Simulation summary

With r2SCAN, we obtain for a substitutional Mn impurity at the Ta site (Mn_Ta) (site 2 of 2) in TaIr in Pmma, orthorhombic (1/12 substitution) a lattice constant a of 13.71 Å, a lattice constant b of 2.863 Å, a lattice constant c of 4.805 Å, a mean distance from the doped site to its 12 nearest neighbours of 2.795 Å and a change in volume per atom of -0.917 %.

With r2SCAN, we obtain for a substitutional Hg impurity at the In site (Hg_In) in Ni2AuIn2 in P4/mbm, tetragonal (1/12 substitution) a lattice constant a of 6.875 Å, a lattice constant c of 3.394 Å, a mean distance from the doped site to its 6 nearest neighbours of 2.656 Å and a change in volume per atom of 0.189 %.

With HSE06, we obtain for a (100) slab of ZrTiAs2Te2 in Imm2, orthorhombic (3.6 Å thick film) an ionization energy of 4.71 eV.

Calculations on a neutral Nb antisite on the Al site (Nb_Al) (next to 4 Al, 2 Nb and 6 Ti) in Ti2NbCo2Al3 in Pmm2, orthorhombic (relative to the pure elements, supercell of 32 atoms) with PBEsol yield a formation energy of 0.64 eV.

With HSE06, we obtain for a substitutional Ir impurity at the Rh site (Ir_Rh) (next to 1 Au and 6 La) in La6Rh2CoAu in R3, rhombohedral (1/8 substitution) a substitution energy of 0.05 eV.

Calculations on a substitutional Cr impurity at the Ge site (Cr_Ge) in Ga2Ge2O7 in P21/c, monoclinic (1/8 substitution) with HSE06 yield a lattice constant a of 4.997 Å, a lattice constant b of 9.723 Å, a lattice constant c of 5.609 Å, a mean distance from the doped site to its 4 nearest neighbours of 1.755 Å and a change in volume per atom of 0.193 %.

With SCAN+rVV10, we obtain for a substitutional Ta impurity at the Sn site (Ta_Sn) in chalcopyrite zinc tin arsenide (1/8 substitution) a net spin moment of the cell of 0.926 μB and a largest spin moment on one atom of 0.535 μB.

Calculations on a (10-11) slab of MgNi2In4 in R-3m, rhombohedral (11.1 Å thick film) with r2SCAN+rVV10 yield a density of states within about 0.2 eV of the Fermi level of 0.533 states/eV per atom.

With TM, we obtain for the (11-20) surface of Be2Hf in P6/mmm (7.5 Å film) a surface energy of 3.01 J/m².

Calculations on a substitutional S impurity at the O site (S_O) in Ba3SnO in Imma, orthorhombic (1/6 substitution) with HSE06 yield a substitution energy of 1.54 eV.

With r2SCAN, we obtain for Pb substituting for Al (site 1 of 2) in WPt12Al3 in P4/mmm (1 in 6) a substitution energy of 2.83 eV.

With r2SCAN, we obtain for a neutral Si vacancy (V_Si) in LaCo2SiP in I4mm, tetragonal (cell size N_atoms = 25) a mean outward shift of the defect site's first shell of neighbours of 0.203 Å and a largest shift of a host atom of 0.204 Å.